Computed values

[HSE06] Mg2AsP3 (C2, No. 5): density = 2.709 g/cm³, mean distance to the nearest neighbour = 2.353 Å, lattice constant a = 9.017 Å, lattice constant b = 7.596 Å, lattice constant c = 4.434 Å, β of the conventional cell = 119.1 °